First-principles data

With vdW-DF3-opt1, we obtain for Bi2Cd4O (space group I4/mmm, No. 139) a DOS within ~0.2 eV of E_F of 0.338 states/eV per atom. With DFT (r2SCAN), we obtain for Cu2YMg2 (space group I4/mmm, No. 139) a DOS within ~0.2 eV of E_F of 0.562 states/eV per atom. With hybrid DFT (HSE06), we obtain for h-ZrRuP (space group P-62m) (remark: doubtful: the average over energy may be far from the value at the Fermi level itself, and can even change the other way) a DOS within ~0.2 eV of E_F of 0.464 states/eV per atom. With revTPSS, we obtain for Pt2Ti2Mg (space group Immm, No. 71) (same cell size and shape as MgSc2Pt2) a DOS within ~0.2 eV of E_F of 1.026 states/eV per atom, a spin polarization near the Fermi level of 21.78 % and a largest single-site spin moment (m_max) of 0.399 μB. With DFT (r2SCAN), we obtain for GaInAgMg (space group Cm, No. 8) a DOS within ~0.2 eV of E_F of 0.253 states/eV per atom, a mean magnitude of the group velocity on the Fermi surface of 10.51 10⁵ m/s, a direction-averaged ω_p of 6.212 eV and a ρ_0λ averaged over transport directions of 14.41 10⁻¹⁶ Ω m². With hybrid DFT (HSE06), we obtain for TiAg5 (space group P-62m) a DOS within ~0.2 eV of E_F of 0.631 states/eV per atom. Calculations on CdGeN2 (space group R3m, No. 160) (same cell size and shape as ZnGeN2) with DFT-LDA yield a DOS within ~0.2 eV of E_F of 0.089 states/eV per atom. Calculations on Nb6WZn (space group I4/mmm) with SG4 yield a DOS within ~0.2 eV of E_F of 1.070 states/eV per atom. With MS-PBEl, we obtain for WCaO3 (space group R-3c, No. 167) a DOS within ~0.2 eV of E_F of 0.427 states/eV per atom. With DFT (PBEsol), we obtain for ScInO2 (space group R-3m, No. 166) a DOS within ~0.2 eV of E_F of 0.254 states/eV per atom, a mean magnitude of the group velocity on the Fermi surface of 3.996 10⁵ m/s, a Hill shear modulus of 44.64 GPa, a Young's modulus E in the Hill approximation of 119.4 GPa, a C11 of 166.6 GPa and a C12 of 71.82 GPa. With DFT (r2SCAN), we obtain for NiRuMo2 (space group Cmmm, No. 65) a DOS within ~0.2 eV of E_F of 0.679 states/eV per atom, a mean magnitude of the group velocity on the Fermi surface of 4.513 10⁵ m/s, a direction-averaged ω_p of 6.317 eV, a ρ_0λ averaged over transport directions of 7.613 10⁻¹⁶ Ω m² and an energy per atom referenced to the P4/mmm structure of 55.62 meV atom⁻¹. With DFT-LDA, we obtain for Mo2Hf2CN3 (space group P4/mmm, No. 123) a DOS within ~0.2 eV of E_F of 0.535 states/eV per atom.